Relaxed structures from a DFT study of the reaction N-Zr(C5H5)(NH2)2* + NH3 → N-Zr(NH2)3* + CpH (co-reactant's ligand exchange; following N-H* + ZrCp(NMe2)3 → N-Zr(C5H5)(NMe2)2* + HNMe2 and then N-Zr(C5H5)(NMe2)2* + NH3 → N-Zr(C5H5)(NH2)(NMe2)* + HNMe2 and then N-Zr(C5H5)(NH2)(NMe2)* + NH3 → N-Zr(C5H5)(NH2)2* + HNMe2; the grafted Zr is bonded to one NH of the surface) on β-Si3N4(0001) with 6.0 NH2 and 6.0 NH per nm²

They can include metastable forms, forms that only their symmetry keeps from distorting, and reference structures, such as a clean host or a free molecule. Many lattices were held, and may come from another functional. Learned potentials proposed many of the starting structures, and made any amorphous part.

A slab (7 C, 57 H, 71 N, 45 Si and 1 Zr atoms), relaxed in r2SCAN+rVV10 with the first 60 atoms held:
181
Lattice="13.1581 0 0 -6.5791 11.3953 0 0 0 25" pbc="T T F"
H 10.907 0.976 6
H 6.859 1.361 6
H 1.971 1.461 6
H 4.328 4.775 6
H 0.28 5.159 6
H 8.55 5.26 6
H -2.251 8.573 6
H 6.859 8.958 6
H 1.971 9.058 6
H 4.546 1.866 6.36
H -0.657 2.727 6.36
H 9.268 3.005 6.359
H -2.033 5.664 6.36
H 5.922 6.525 6.36
H 2.69 6.803 6.359
H 4.546 9.463 6.36
H -0.657 10.323 6.36
H -3.89 10.602 6.359
N 8.772 0 7.197
Si 10.487 0.212 7.197
Si 7.731 1.378 7.197
Si 1.52 2.207 7.197
N -0.203 2.392 7.197
N 4.609 2.426 7.197
N 8.752 2.779 7.197
N 2.193 3.798 7.197
Si 3.908 4.011 7.197
Si 1.152 5.177 7.197
Si 8.099 6.006 7.197
N -1.97 6.225 7.197
N 6.376 6.19 7.197
N 2.173 6.577 7.197
N -4.386 7.597 7.197
Si -2.672 7.809 7.197
Si 7.731 8.975 7.197
Si 1.52 9.804 7.197
N -0.203 9.989 7.197
N 4.609 10.023 7.197
N -4.406 10.375 7.197
N 4.386 0 8.649
N 10.985 1.02 8.649
N 1.97 1.372 8.649
N 6.782 1.406 8.649
Si 5.059 1.591 8.649
Si -1.152 2.42 8.649
Si 9.251 3.586 8.649
N -2.193 3.798 8.649
N 4.406 4.818 8.649
N 0.203 5.205 8.649
N 8.549 5.171 8.649
Si -1.52 5.39 8.649
Si 5.427 6.218 8.649
Si 2.672 7.384 8.649
N 4.386 7.597 8.649
N -2.173 8.617 8.649
N 1.97 8.969 8.649
N 6.782 9.003 8.649
Si 5.059 9.188 8.649
Si -1.152 10.017 8.649
Si -3.908 11.183 8.649
Si 10.494 0.2 10.102
Si 7.741 1.388 10.099
Si 1.504 2.208 10.103
N -0.221 2.39 10.096
N 4.615 2.414 10.092
N 8.76 2.792 10.094
N 2.19 3.798 10.131
Si 3.91 4 10.101
Si 1.156 5.19 10.108
Si 8.083 6.006 10.102
N -1.962 6.21 10.095
N 6.359 6.19 10.095
N 2.181 6.59 10.092
N -4.386 7.597 10.134
Si -2.665 7.796 10.101
Si 7.738 8.989 10.103
Si 1.506 9.804 10.101
N -0.22 9.989 10.094
N 4.619 10.012 10.094
N -4.397 10.39 10.095
N 2.194 11.394 10.13
Si 5.079 1.587 11.546
N 4.386 0.002 11.65
N 10.987 1.002 11.558
N 1.949 1.377 11.558
N 6.797 1.413 11.552
Si -1.164 2.406 11.557
Si 9.245 3.602 11.554
N 10.964 3.797 11.649
N 4.408 4.799 11.553
N 0.218 5.226 11.566
N 8.527 5.174 11.558
Si -1.5 5.382 11.555
Si 5.41 6.204 11.555
Si 2.671 7.399 11.552
N 4.388 7.6 11.64
N -2.167 8.597 11.557
N 1.951 8.972 11.555
N 6.795 9.023 11.557
Si 5.075 9.186 11.555
Si -1.164 10.006 11.555
Si -3.914 11.202 11.557
N -0.156 2.41 12.936
N 4.581 2.466 12.923
N 8.753 2.725 12.936
N -2.048 6.239 12.934
N 6.41 6.215 12.938
N 2.195 6.52 12.929
N -0.158 10.022 12.936
N 4.56 10.05 12.937
N -4.392 10.314 12.941
Si 10.477 0.227 13.023
Si 7.725 1.362 13.013
Si 1.538 2.217 13.025
Si 3.897 4.033 13.024
Si 1.148 5.172 13.048
Si 8.101 6.008 13.017
Si -2.694 7.821 13.014
Si 7.717 8.962 13.022
Si 1.537 9.805 13.016
N 2.194 3.799 13.18
N 8.762 7.596 13.186
N 2.19 11.394 13.185
H 9.519 2.663 13.61
H -2.515 5.601 13.582
H 2.949 6.488 13.615
H 6.061 6.88 13.629
H 4.151 9.415 13.624
H -3.606 10.214 13.588
H -0.497 10.704 13.615
H 4.289 1.822 13.65
H -0.524 3.029 13.657
H -0.595 5.877 14.266
N 10.895 1.134 14.431
N 6.724 1.309 14.43
N 4.312 4.892 14.445
N 8.655 5.168 14.428
N -2.242 8.732 14.413
N 6.716 8.897 14.429
N 2.084 8.958 14.418
H 1.95 0.381 14.473
N 1.963 1.392 14.479
H 8.356 4.204 14.512
N 0.185 5.244 14.461
H 1.771 8 14.52
H -1.259 8.941 14.525
H 11.861 1.36 14.624
H 6.136 2.115 14.598
H 6.06 9.656 14.558
H 5.267 5.113 14.677
H 2.687 1.768 15.074
H 3.695 4.77 15.242
H 10.412 0.851 15.273
H 7.233 1.058 15.268
H 8.486 5.674 15.289
H -2.658 8.416 15.28
H 7.224 8.706 15.283
H 2.012 9.473 15.286
H -2.451 6.062 15.821
H 0.614 2.03 15.938
Zr 0.348 4.655 16.444
H 2.155 7.022 16.545
N 0.122 2.631 16.608
C -1.884 5.885 16.724
H 3.822 6.461 16.659
H -0.538 7.661 16.842
N 2.339 4.972 16.991
C 2.816 6.339 17.091
H -0.475 2.066 17.197
C -0.867 6.717 17.258
H 10.511 3.902 17.374
H 4.22 4.075 17.378
C -1.985 4.74 17.543
H 2.799 3.046 17.682
C 3.181 4.068 17.75
H 2.865 6.683 18.139
C -0.344 6.084 18.412
C -1.031 4.858 18.582
H 3.226 4.343 18.818
H 0.448 6.461 19.044
H -0.844 4.133 19.363

A slab (5 C, 53 H, 71 N, 45 Si and 1 Zr atoms), relaxed in r2SCAN+rVV10 with the first 60 atoms held:
175
Lattice="13.1581 0 0 -6.5791 11.3953 0 0 0 25" pbc="T T F"
H 10.907 0.976 6
H 6.859 1.361 6
H 1.971 1.461 6
H 4.328 4.775 6
H 0.28 5.159 6
H 8.55 5.26 6
H -2.251 8.573 6
H 6.859 8.958 6
H 1.971 9.058 6
H 4.546 1.866 6.36
H -0.657 2.727 6.36
H 9.268 3.005 6.359
H -2.033 5.664 6.36
H 5.922 6.525 6.36
H 2.69 6.803 6.359
H 4.546 9.463 6.36
H -0.657 10.323 6.36
H -3.89 10.602 6.359
N 8.772 0 7.197
Si 10.487 0.212 7.197
Si 7.731 1.378 7.197
Si 1.52 2.207 7.197
N -0.203 2.392 7.197
N 4.609 2.426 7.197
N 8.752 2.779 7.197
N 2.193 3.798 7.197
Si 3.908 4.011 7.197
Si 1.152 5.177 7.197
Si 8.099 6.006 7.197
N -1.97 6.225 7.197
N 6.376 6.19 7.197
N 2.173 6.577 7.197
N -4.386 7.597 7.197
Si -2.672 7.809 7.197
Si 7.731 8.975 7.197
Si 1.52 9.804 7.197
N -0.203 9.989 7.197
N 4.609 10.023 7.197
N -4.406 10.375 7.197
N 4.386 0 8.649
N 10.985 1.02 8.649
N 1.97 1.372 8.649
N 6.782 1.406 8.649
Si 5.059 1.591 8.649
Si -1.152 2.42 8.649
Si 9.251 3.586 8.649
N -2.193 3.798 8.649
N 4.406 4.818 8.649
N 0.203 5.205 8.649
N 8.549 5.171 8.649
Si -1.52 5.39 8.649
Si 5.427 6.218 8.649
Si 2.672 7.384 8.649
N 4.386 7.597 8.649
N -2.173 8.617 8.649
N 1.97 8.969 8.649
N 6.782 9.003 8.649
Si 5.059 9.188 8.649
Si -1.152 10.017 8.649
Si -3.908 11.183 8.649
N 8.773 0 10.133
Si 10.494 0.201 10.102
Si 7.737 1.389 10.102
Si 1.506 2.208 10.102
N -0.22 2.393 10.095
N 4.618 2.413 10.095
N 8.758 2.792 10.094
N 2.192 3.799 10.131
Si 3.913 3.998 10.102
Si 1.157 5.19 10.105
Si 8.084 6.006 10.102
N -1.964 6.21 10.094
N 6.361 6.191 10.094
N 2.181 6.59 10.093
N -4.386 7.596 10.135
Si -2.665 7.796 10.101
Si 7.738 8.987 10.102
Si 1.506 9.804 10.103
N -0.219 9.988 10.095
N 4.618 10.012 10.094
N -4.398 10.388 10.093
N 10.993 1.002 11.557
N 1.949 1.374 11.553
N 6.795 1.419 11.557
Si 5.074 1.584 11.556
Si -1.161 2.41 11.557
Si 9.244 3.599 11.556
N 10.963 3.798 11.648
N 4.416 4.8 11.556
N 0.215 5.224 11.56
N 8.525 5.172 11.559
Si -1.503 5.383 11.553
Si 5.414 6.208 11.553
Si 2.668 7.399 11.553
N 4.387 7.599 11.642
N -2.164 8.595 11.557
N 1.953 8.972 11.556
N 6.794 9.018 11.555
Si 5.075 9.185 11.554
Si -1.163 10.004 11.556
Si -3.914 11.199 11.555
N -2.194 11.393 11.644
N -0.154 2.427 12.938
N 4.559 2.445 12.938
N 8.757 2.719 12.938
N -2.046 6.238 12.938
N 6.412 6.226 12.941
N 2.186 6.516 12.927
N -0.157 10.016 12.937
N 4.561 10.047 12.938
N -4.403 10.319 12.934
Si 10.476 0.224 13.016
Si 7.723 1.358 13.019
Si 1.544 2.205 13.022
Si 3.898 4.02 13.014
Si 1.149 5.158 13.033
Si 8.105 6.009 13.017
Si -2.691 7.826 13.017
Si 7.721 8.963 13.019
Si 1.537 9.8 13.022
N 2.198 3.796 13.169
N 8.765 7.596 13.186
N 2.194 11.392 13.184
H 4.113 1.815 13.61
H 9.521 2.663 13.614
H -0.495 3.095 13.629
H -2.534 5.602 13.573
H 2.93 6.5 13.623
H 6.081 6.919 13.614
H 4.133 9.412 13.614
H -3.649 10.284 13.621
H -0.493 10.698 13.618
H -0.631 5.799 14.232
N 10.925 1.128 14.425
N 6.719 1.287 14.423
N 2.114 1.385 14.423
N 4.353 4.895 14.445
N 0.172 5.196 14.446
N 8.665 5.168 14.425
N -2.24 8.731 14.415
N 6.717 8.892 14.425
N 2.097 8.974 14.431
H 11.912 1.319 14.542
H 6.028 2.015 14.542
H 8.363 4.205 14.515
H 5.341 5.108 14.52
H -1.257 8.935 14.54
H 6.045 9.638 14.548
H 1.801 0.432 14.557
H 1.787 8.027 14.61
H 10.514 0.777 15.281
H 7.207 1.086 15.285
H 1.987 1.95 15.263
H 4.031 4.421 15.283
H 8.514 5.678 15.288
H -2.677 8.441 15.279
H 7.217 8.698 15.283
H 2.065 9.526 15.279
H -2.285 6.193 15.852
H 3.063 6.269 15.938
Zr 0.665 5.135 16.448
N 2.344 6.29 16.662
C -1.7 6.062 16.752
N 1.38 3.229 16.913
H -0.646 8.012 16.976
H 0.809 2.424 17.151
H -2.151 3.949 17.293
C -0.84 7.012 17.343
H 2.587 7.011 17.328
H 2.27 3.112 17.387
C -1.623 4.868 17.512
C -0.231 6.408 18.472
C -0.724 5.088 18.583
H 0.491 6.873 19.13
H -0.436 4.362 19.33

A slab (5 C, 53 H, 71 N, 45 Si and 1 Zr atoms), relaxed in r2SCAN+rVV10 with the first 60 atoms held:
175
Lattice="13.1581 0 0 -6.5791 11.3953 0 0 0 25" pbc="T T F"
H 10.907 0.976 6
H 6.859 1.361 6
H 1.971 1.461 6
H 4.328 4.775 6
H 0.28 5.159 6
H 8.55 5.26 6
H -2.251 8.573 6
H 6.859 8.958 6
H 1.971 9.058 6
H 4.546 1.866 6.36
H -0.657 2.727 6.36
H 9.268 3.005 6.359
H -2.033 5.664 6.36
H 5.922 6.525 6.36
H 2.69 6.803 6.359
H 4.546 9.463 6.36
H -0.657 10.323 6.36
H -3.89 10.602 6.359
N 8.772 0 7.197
Si 10.487 0.212 7.197
Si 7.731 1.378 7.197
Si 1.52 2.207 7.197
N -0.203 2.392 7.197
N 4.609 2.426 7.197
N 8.752 2.779 7.197
N 2.193 3.798 7.197
Si 3.908 4.011 7.197
Si 1.152 5.177 7.197
Si 8.099 6.006 7.197
N -1.97 6.225 7.197
N 6.376 6.19 7.197
N 2.173 6.577 7.197
N -4.386 7.597 7.197
Si -2.672 7.809 7.197
Si 7.731 8.975 7.197
Si 1.52 9.804 7.197
N -0.203 9.989 7.197
N 4.609 10.023 7.197
N -4.406 10.375 7.197
N 4.386 0 8.649
N 10.985 1.02 8.649
N 1.97 1.372 8.649
N 6.782 1.406 8.649
Si 5.059 1.591 8.649
Si -1.152 2.42 8.649
Si 9.251 3.586 8.649
N -2.193 3.798 8.649
N 4.406 4.818 8.649
N 0.203 5.205 8.649
N 8.549 5.171 8.649
Si -1.52 5.39 8.649
Si 5.427 6.218 8.649
Si 2.672 7.384 8.649
N 4.386 7.597 8.649
N -2.173 8.617 8.649
N 1.97 8.969 8.649
N 6.782 9.003 8.649
Si 5.059 9.188 8.649
Si -1.152 10.017 8.649
Si -3.908 11.183 8.649
Si 10.494 0.2 10.102
Si 7.74 1.388 10.099
Si 1.505 2.208 10.103
N -0.22 2.39 10.096
N 4.616 2.414 10.092
N 8.759 2.792 10.094
N 2.19 3.798 10.131
Si 3.91 4 10.102
Si 1.156 5.19 10.108
Si 8.084 6.007 10.101
N -1.962 6.21 10.095
N 6.36 6.19 10.094
N 2.18 6.59 10.092
N -4.386 7.597 10.134
Si -2.664 7.796 10.101
Si 7.738 8.989 10.103
Si 1.506 9.803 10.102
N -0.219 9.989 10.095
N 4.619 10.011 10.094
N -4.397 10.39 10.096
N 2.194 11.394 10.131
Si 5.078 1.588 11.547
N 10.987 1.002 11.558
N 1.948 1.377 11.559
N 6.797 1.414 11.552
Si -1.163 2.406 11.557
Si 9.245 3.601 11.554
N 10.964 3.797 11.649
N 4.409 4.8 11.553
N 0.218 5.225 11.566
N 8.528 5.174 11.557
Si -1.5 5.382 11.554
Si 5.41 6.205 11.554
Si 2.67 7.398 11.552
N 4.388 7.6 11.64
N -2.166 8.598 11.556
N 1.951 8.972 11.556
N 6.795 9.024 11.557
Si 5.075 9.186 11.555
Si -1.163 10.006 11.555
Si -3.914 11.202 11.557
N 4.386 0.002 11.65
N -0.156 2.411 12.936
N 4.578 2.465 12.925
N 8.754 2.723 12.936
N -2.046 6.24 12.934
N 6.413 6.221 12.935
N 2.192 6.52 12.93
N -0.158 10.021 12.937
N 4.561 10.049 12.939
N -4.392 10.316 12.942
Si 10.477 0.226 13.023
Si 7.725 1.36 13.013
Si 1.539 2.217 13.027
Si 3.899 4.035 13.028
Si 1.149 5.169 13.046
Si 8.102 6.009 13.014
Si -2.693 7.823 13.013
Si 7.718 8.963 13.022
Si 1.537 9.801 13.019
N 2.195 3.799 13.18
N 8.764 7.597 13.186
N 2.191 11.392 13.186
H 4.269 1.821 13.645
H 9.521 2.66 13.608
H -2.513 5.602 13.581
H 2.949 6.483 13.614
H 6.063 6.884 13.626
H 4.15 9.414 13.624
H -3.607 10.217 13.589
H -0.496 10.704 13.616
H -0.526 3.027 13.658
H -0.587 5.891 14.261
N 10.894 1.135 14.43
N 6.724 1.308 14.428
N 4.326 4.904 14.439
N 8.654 5.167 14.425
N -2.242 8.734 14.412
N 6.718 8.898 14.43
N 2.084 8.959 14.426
H 1.963 0.389 14.494
N 1.968 1.399 14.482
H 8.358 4.201 14.501
N 0.18 5.243 14.459
H 1.769 8.003 14.542
H -1.259 8.946 14.522
H 11.859 1.366 14.626
H 6.126 2.109 14.587
H 5.29 5.115 14.644
H 6.062 9.657 14.56
H 2.661 1.8 15.096
H 10.409 0.854 15.272
H 7.233 1.069 15.27
H 3.744 4.753 15.261
H 8.475 5.667 15.288
H -2.656 8.419 15.28
H 7.227 8.705 15.283
H 2.014 9.485 15.287
H -2.471 6.064 15.781
H 0.593 2.026 15.956
Zr 0.32 4.65 16.434
N 0.08 2.63 16.606
C -1.906 5.902 16.689
H -0.547 7.669 16.774
N 2.334 4.895 16.931
H 2.818 5.785 16.993
H -0.54 2.069 17.174
C -0.886 6.737 17.208
H 10.478 3.934 17.369
C -2.014 4.772 17.526
H 2.802 4.252 17.561
C -0.369 6.122 18.375
C -1.062 4.902 18.566
H 0.428 6.503 18.996
H -0.881 4.188 19.358

A slab (5 C, 53 H, 71 N, 45 Si and 1 Zr atoms), relaxed in r2SCAN+rVV10 with the first 60 atoms held:
175
Lattice="13.1581 0 0 -6.5791 11.3953 0 0 0 25" pbc="T T F"
H 10.907 0.976 6
H 6.859 1.361 6
H 1.971 1.461 6
H 4.328 4.775 6
H 0.28 5.159 6
H 8.55 5.26 6
H -2.251 8.573 6
H 6.859 8.958 6
H 1.971 9.058 6
H 4.546 1.866 6.36
H -0.657 2.727 6.36
H 9.268 3.005 6.359
H -2.033 5.664 6.36
H 5.922 6.525 6.36
H 2.69 6.803 6.359
H 4.546 9.463 6.36
H -0.657 10.323 6.36
H -3.89 10.602 6.359
N 8.772 0 7.197
Si 10.487 0.212 7.197
Si 7.731 1.378 7.197
Si 1.52 2.207 7.197
N -0.203 2.392 7.197
N 4.609 2.426 7.197
N 8.752 2.779 7.197
N 2.193 3.798 7.197
Si 3.908 4.011 7.197
Si 1.152 5.177 7.197
Si 8.099 6.006 7.197
N -1.97 6.225 7.197
N 6.376 6.19 7.197
N 2.173 6.577 7.197
N -4.386 7.597 7.197
Si -2.672 7.809 7.197
Si 7.731 8.975 7.197
Si 1.52 9.804 7.197
N -0.203 9.989 7.197
N 4.609 10.023 7.197
N -4.406 10.375 7.197
N 4.386 0 8.649
N 10.985 1.02 8.649
N 1.97 1.372 8.649
N 6.782 1.406 8.649
Si 5.059 1.591 8.649
Si -1.152 2.42 8.649
Si 9.251 3.586 8.649
N -2.193 3.798 8.649
N 4.406 4.818 8.649
N 0.203 5.205 8.649
N 8.549 5.171 8.649
Si -1.52 5.39 8.649
Si 5.427 6.218 8.649
Si 2.672 7.384 8.649
N 4.386 7.597 8.649
N -2.173 8.617 8.649
N 1.97 8.969 8.649
N 6.782 9.003 8.649
Si 5.059 9.188 8.649
Si -1.152 10.017 8.649
Si -3.908 11.183 8.649
N 8.774 0.001 10.133
Si 10.495 0.201 10.102
Si 7.738 1.39 10.102
Si 1.507 2.21 10.101
N -0.219 2.393 10.094
N 4.618 2.413 10.093
N 8.76 2.792 10.094
N 2.193 3.8 10.132
Si 3.915 3.999 10.108
Si 1.158 5.189 10.104
Si 8.083 6.006 10.102
N -1.962 6.21 10.095
N 6.359 6.189 10.096
N 2.181 6.591 10.093
N -4.386 7.596 10.135
Si -2.664 7.796 10.102
Si 7.739 8.987 10.101
Si 1.506 9.806 10.099
N -0.218 9.988 10.094
N 4.619 10.011 10.095
N -4.399 10.388 10.092
Si 2.673 7.402 11.547
N 4.384 -0.001 11.641
N 10.995 1.002 11.559
N 1.949 1.376 11.552
N 6.796 1.416 11.556
Si 5.074 1.587 11.554
Si -1.16 2.411 11.556
Si 9.245 3.601 11.554
N -2.194 3.799 11.649
N 4.414 4.794 11.566
N 0.218 5.226 11.562
N 8.529 5.174 11.557
Si -1.501 5.385 11.555
Si 5.413 6.199 11.559
N 4.39 7.597 11.645
N -2.161 8.593 11.557
N 1.957 8.976 11.553
N 6.796 9.018 11.556
Si 5.077 9.184 11.555
Si -1.166 10.007 11.553
Si -3.913 11.201 11.552
N -0.151 2.436 12.933
N 4.57 2.448 12.934
N 8.756 2.722 12.935
N -2.037 6.237 12.945
N 6.421 6.226 12.94
N 2.187 6.523 12.925
N -0.159 10.025 12.933
N 4.557 10.046 12.939
N -4.398 10.312 12.928
Si 10.478 0.228 13.02
Si 7.72 1.364 13.021
Si 1.547 2.207 13.021
Si 3.907 4.017 13.049
Si 1.157 5.161 13.03
Si 8.111 6.007 13.017
Si -2.684 7.824 13.019
Si 7.726 8.959 13.016
Si 1.534 9.813 13.008
N 8.774 0.001 13.189
N 2.2 3.798 13.182
N 8.772 7.594 13.189
H 4.174 1.822 13.636
H 9.514 2.675 13.617
H -0.498 3.094 13.629
H -2.536 5.607 13.579
H 2.914 6.549 13.635
H 6.091 6.918 13.614
H 4.149 9.41 13.624
H -3.641 10.28 13.611
H -0.496 10.709 13.612
H -0.649 5.748 14.273
N 10.931 1.132 14.427
N 6.724 1.3 14.431
N 2.084 1.352 14.412
N 8.682 5.165 14.419
N -2.241 8.731 14.418
N 2.045 8.944 14.425
N 6.721 8.893 14.423
H 1.767 0.395 14.494
H 11.92 1.318 14.544
H 8.344 4.218 14.544
N 4.392 4.779 14.5
N 0.204 5.211 14.459
H 1.61 8.03 14.491
H 6.058 9.647 14.549
H 6.061 2.052 14.57
H 5.316 5.175 14.579
H -1.268 8.95 14.575
H 3.733 5.164 15.167
H 10.52 0.783 15.284
H 7.227 1.092 15.284
H 1.918 1.877 15.269
H 8.61 5.693 15.28
H -2.733 8.508 15.271
H 7.217 8.691 15.281
H 1.877 9.476 15.272
H 10.801 3.992 15.948
H 2.46 7.147 16.108
H -1.97 6.617 16.274
Zr 0.698 4.949 16.436
H 2.759 3.21 16.628
N 2.276 6.285 16.61
C -1.824 4.452 16.77
N 1.783 3.252 16.909
C -1.619 5.841 16.942
H 2.89 6.272 17.42
H 1.595 2.481 17.537
C -1.152 3.783 17.815
H -1.1 2.711 17.95
C -0.829 6.03 18.107
H -0.5 6.98 18.507
C -0.542 4.754 18.647
H 0.059 4.554 19.524

A slab (5 C, 53 H, 71 N, 45 Si and 1 Zr atoms), relaxed in r2SCAN+rVV10 with the first 60 atoms held:
175
Lattice="13.1581 0 0 -6.5791 11.3953 0 0 0 25" pbc="T T F"
H 10.907 0.976 6
H 6.859 1.361 6
H 1.971 1.461 6
H 4.328 4.775 6
H 0.28 5.159 6
H 8.55 5.26 6
H -2.251 8.573 6
H 6.859 8.958 6
H 1.971 9.058 6
H 4.546 1.866 6.36
H -0.657 2.727 6.36
H 9.268 3.005 6.359
H -2.033 5.664 6.36
H 5.922 6.525 6.36
H 2.69 6.803 6.359
H 4.546 9.463 6.36
H -0.657 10.323 6.36
H -3.89 10.602 6.359
N 8.772 0 7.197
Si 10.487 0.212 7.197
Si 7.731 1.378 7.197
Si 1.52 2.207 7.197
N -0.203 2.392 7.197
N 4.609 2.426 7.197
N 8.752 2.779 7.197
N 2.193 3.798 7.197
Si 3.908 4.011 7.197
Si 1.152 5.177 7.197
Si 8.099 6.006 7.197
N -1.97 6.225 7.197
N 6.376 6.19 7.197
N 2.173 6.577 7.197
N -4.386 7.597 7.197
Si -2.672 7.809 7.197
Si 7.731 8.975 7.197
Si 1.52 9.804 7.197
N -0.203 9.989 7.197
N 4.609 10.023 7.197
N -4.406 10.375 7.197
N 4.386 0 8.649
N 10.985 1.02 8.649
N 1.97 1.372 8.649
N 6.782 1.406 8.649
Si 5.059 1.591 8.649
Si -1.152 2.42 8.649
Si 9.251 3.586 8.649
N -2.193 3.798 8.649
N 4.406 4.818 8.649
N 0.203 5.205 8.649
N 8.549 5.171 8.649
Si -1.52 5.39 8.649
Si 5.427 6.218 8.649
Si 2.672 7.384 8.649
N 4.386 7.597 8.649
N -2.173 8.617 8.649
N 1.97 8.969 8.649
N 6.782 9.003 8.649
Si 5.059 9.188 8.649
Si -1.152 10.017 8.649
Si -3.908 11.183 8.649
Si 10.494 0.2 10.102
Si 7.74 1.388 10.099
Si 1.505 2.208 10.103
N -0.22 2.39 10.096
N 4.616 2.414 10.092
N 8.759 2.791 10.094
N 2.19 3.798 10.131
Si 3.91 4 10.102
Si 1.156 5.19 10.108
Si 8.083 6.006 10.101
N -1.962 6.21 10.095
N 6.36 6.19 10.094
N 2.18 6.59 10.092
N -4.386 7.597 10.135
Si -2.665 7.796 10.101
Si 7.739 8.989 10.103
Si 1.506 9.803 10.102
N -0.219 9.989 10.095
N 4.619 10.012 10.094
N -4.397 10.39 10.096
N 2.194 11.394 10.131
Si 5.078 1.588 11.547
N 10.987 1.001 11.558
N 1.949 1.377 11.559
N 6.797 1.413 11.552
Si -1.164 2.406 11.557
Si 9.245 3.601 11.554
N 10.964 3.796 11.649
N 4.409 4.799 11.553
N 0.218 5.225 11.566
N 8.528 5.173 11.557
Si -1.5 5.382 11.554
Si 5.41 6.205 11.553
Si 2.67 7.398 11.552
N 4.388 7.6 11.639
N -2.166 8.597 11.557
N 1.951 8.971 11.556
N 6.795 9.024 11.557
Si 5.075 9.185 11.555
Si -1.163 10.006 11.555
Si -3.914 11.202 11.557
N 4.386 0.002 11.65
N -0.156 2.41 12.936
N 4.578 2.465 12.924
N 8.754 2.723 12.936
N -2.046 6.24 12.934
N 6.413 6.222 12.934
N 2.193 6.52 12.93
N -0.158 10.021 12.937
N 4.561 10.048 12.938
N -4.392 10.316 12.942
Si 10.477 0.225 13.023
Si 7.725 1.36 13.013
Si 1.539 2.217 13.027
Si 3.9 4.035 13.028
Si 1.15 5.169 13.047
Si 8.102 6.009 13.014
Si -2.693 7.822 13.014
Si 7.718 8.963 13.022
Si 1.536 9.801 13.019
N 2.196 3.8 13.181
N 8.763 7.597 13.186
N 2.19 11.392 13.186
H 4.271 1.82 13.645
H 9.521 2.661 13.609
H -2.513 5.601 13.582
H 2.948 6.485 13.616
H 6.062 6.884 13.626
H 4.153 9.413 13.624
H -3.606 10.215 13.589
H -0.495 10.706 13.614
H -0.529 3.022 13.66
H -0.586 5.894 14.263
N 10.897 1.131 14.431
N 6.723 1.308 14.428
N 4.329 4.902 14.439
N 8.65 5.167 14.426
N -2.242 8.733 14.412
N 6.718 8.899 14.43
N 2.081 8.959 14.426
H 1.961 0.387 14.489
N 1.965 1.398 14.481
H 8.353 4.202 14.502
N 0.183 5.246 14.461
H 1.764 8.005 14.548
H -1.259 8.948 14.521
H 11.863 1.354 14.625
H 6.127 2.11 14.589
H 5.294 5.111 14.642
H 6.064 9.66 14.559
H 2.661 1.796 15.094
H 10.411 0.852 15.272
H 7.231 1.065 15.27
H 3.751 4.747 15.263
H 8.465 5.669 15.287
H -2.655 8.415 15.28
H 7.227 8.707 15.283
H 2.018 9.489 15.286
H -2.478 6.033 15.796
H 0.594 2.027 15.962
Zr 0.332 4.654 16.435
N 0.09 2.634 16.616
C -1.899 5.891 16.698
H -0.563 7.676 16.743
N 2.348 4.898 16.927
H 2.833 5.788 16.986
H -0.524 2.076 17.193
C -0.884 6.745 17.195
H 10.515 3.925 17.419
H 2.809 4.261 17.568
C -1.983 4.771 17.553
C -0.344 6.153 18.362
C -1.019 4.929 18.579
H 0.456 6.552 18.971
H -0.82 4.23 19.38
